Calculated properties

We ran r2SCAN on double perovskite LiLa<sub>2</sub>NbO<sub>6</sub> (+1% (001) biaxial strain) and found that its static permittivity is 36.3. When ScSeF (Cmcm) is calculated with r2SCAN, the static permittivity is 17.4. When Ca<sub>3</sub>BAsO<sub>3</sub> (P6<sub>3</sub>/mmc) is calculated with PBEsol, the static permittivity is 14.3. We ran r2SCAN on Rb3Ag3Sb2 (R-3m) and found that its static permittivity is 11.5. When RbKBr2 (Fm-3m) is calculated with PBEsol, the static permittivity is 8.6. We ran r2SCAN on normal spinel MgAl<sub>2</sub>O<sub>4</sub> (under uniaxial strain of +2.4% in the [111] direction) and found that its static permittivity is 8.2. In experiments on unstrained MgAl2O4 (spinel, Fd-3m), the static permittivity is 8 (ceramic). When AgAlGeSe<sub>2</sub>S<sub>2</sub> (C2) is calculated with PBEsol, the static permittivity is 10.2. When Cs2OsO2F4 (C2/m) is calculated with PBEsol (remark: doubtful), the static permittivity is 8.6.